Calculated properties

Formula, Symmetry, System, Method, Remark, Result
Al5SiAs2Sb4, P1, close pair, OFR2, -, computed E_LUMO − E_HOMO 0.000 eV
Mg2Sn2GeO8, "C2/m, No. 12", -, DFT-HSE06, -, unit-cell parameter a 11.68 angstrom; b-axis lattice constant 3.092 angstrom; lattice constant c 9.832 angstrom
MgV2O4, R3m, "Al substituting for Mg (4-fold site), 1 in 4", DFT-r2SCAN, -, ΔE_sub -0.52 eV
NaICl2, "P63/mmc, No. 194", "(10-10) slab, t_film = 11.4 Å", LAK, -, ionisation energy 6.29 eV
ZrNiGe, Pnma, "(100) surface, 6.5 Å film", DFT-HSE06, doubtful: it includes the strain energy of another functional's geometry, E_surf 2.34 J/m^2
Mg6AuZn, "I4/mmm, No. 139", "(1 0 0) slab, t_film = 11.4 Å", DFT-r2SCAN, -, average distance from each atom to its closest neighbor 2.856 angstrom; film thickness (nucleus to nucleus) 9.830 angstrom; minimum nearest-neighbour distance 2.700 angstrom
Ba2Hf3O8, "C2/m, No. 12", "(1 1 0) slab, t_film = 5.7 Å", DFT-HSE06, -, EA 1.31 eV
NiAuTe4, "P2/m, No. 10", "V(Te)^0 defect (4-fold site), 24-atom supercell, referenced to the pure elements", r2SCAN+rVV10, -, energy of formation 0.83 eV
ScAlGe, -, "slab cut parallel to the (100) plane, thickness ≈ 8 Å, indices referred to the ordered cell, In substituted for the outermost Al", WC, -, DOS within ~0.2 eV of EF 0.485 states/eV per atom
K2FeGeTe4, I-42m, "neutral Fe vacancy, 32-atom cell, from the pure elements", DFT-r2SCAN, -, energy of formation 0.68 eV
Ca2Rh3P, "R-3m, No. 166", "Pd(Rh) defect, 1 of 12 replaced", SCAN+rVV10, doubtful: it includes the strain energy of another functional's geometry, ΔE_sub -0.22 eV
Ta8Ge5, "R-3m, No. 166", "Al(Ge) defect (12-fold site), 1 of 10 replaced", DFT-PBEsol, -, ΔE_sub -0.22 eV